Calculated properties

At the ωB97M-V/SMD//B3LYP-D4 level, INT2 for Ge–Si bond cleavage in Ge(OH)$_3$-SiH$_3$ (SiGe cluster model) by aqueous OH⁻ (3 further explicit waters, etchant at 1 mol/L, associative path; at this point: with the bond broken and a new group on the center) shows an IAO atomic charge at the Ge centre of 1.76 e and an IAO partial charge of the leaving silicon atom of -0.26 e. According to ωB97M-V/SMD//B3LYP-D4, the second transition state in the aqueous oxidation of the Ge-Ge bond of GeF3-GeH3 (a cluster model of germanium) by peracetic acid (3 further explicit waters, etchant at 1 mol/L, multistep oxidation; at this point: H transfer) has an IAO atomic charge at the Ge centre of 1.01 e and an IAO partial charge of the leaving germanium atom of 0.83 e.